First-principles data

* BaS3(101)/BaO2H2(001) heterojunction: r2SCAN+rVV10 with HSE06 band edges valence offset (film less substrate) 2.24 eV, conduction offset (film less substrate) -1.78 eV
* BeTe(110) with a Hf(10-11) overlayer: r2SCAN+rVV10 with HSE06 band edges (remark: this method failed a lab check: a barrier's change between two metals on one substrate) electron barrier 0.978 eV, hole barrier 1.41 eV
* Pt3W/a-HfO2 stack: r²SCAN (remark: a learned potential made the glass; this method failed a lab check: effective work function on HfO₂) effective work function 4.61 eV
* Nb2Mo [I4/mmm], (112) surface: r²SCAN surface energy 2.71 J/m2
* CaMoO4(001)/BaSb2O6(10-12) heterojunction: r2SCAN+rVV10 with HSE06 band edges valence offset (film less substrate) -0.339 eV, conduction offset (film less substrate) -0.384 eV
* MoFeP [Pnma]: r²SCAN bulk modulus 284 GPa
* As2SO6(001) covered by PtSi(100): r2SCAN+rVV10 shortest distance across 1.81 Å, interface dipole 0.860 eV
* a-Zr0.6Sc0.4O1.8 in contact with 4H-SiC: r2SCAN with hybrid band edges (remark: a learned potential made the glass; this method failed a lab check: barrier for electrons) electron barrier 0.436 eV
* monolayer WS2 on VS2: r2SCAN+rVV10 unrelaxed work of separation 0.317 J/m², spacing 3.30 Å, work function of the contact 5.63 eV, change of vacuum level on adding the sheet -0.197 eV
* BeTe(110) covered by Ta(110): r2SCAN+rVV10 shortest distance across 2.52 Å, interface dipole 0.658 eV
* Ta2O5(100) covered by BaNbO3(111): r2SCAN+rVV10 shortest distance across 2.01 Å, interface dipole -0.243 eV
* trigonal SiO2(01-11) covered by Ta(110), fit 4: r2SCAN+rVV10 shortest distance across 2.11 Å, interface dipole 0.650 eV
* Pm-3m Sc3InN(111) on R3m MoS2(0001): r2SCAN+rVV10 with HSE06 band edges (remark: this method failed a lab check: a barrier's change between two metals on one substrate) electron barrier 0.558 eV, hole barrier 0.853 eV
* LaOF(001)/Ba2PdF6(100) heterojunction: r2SCAN+rVV10 with HSE06 band edges valence offset (film less substrate) 0.926 eV, conduction offset (film less substrate) 3.30 eV
* SnF3(100) with a ZrGe2(010) overlayer: r2SCAN+rVV10 with HSE06 band edges (remark: this method failed a lab check: a barrier's change between two metals on one substrate) electron barrier 1.55 eV, hole barrier 2.42 eV
* WSe2(0001) covered by NaCl(100): r2SCAN+rVV10 work of separation 0.238 J/m², shortest distance across 3.62 Å, interface dipole -0.0338 eV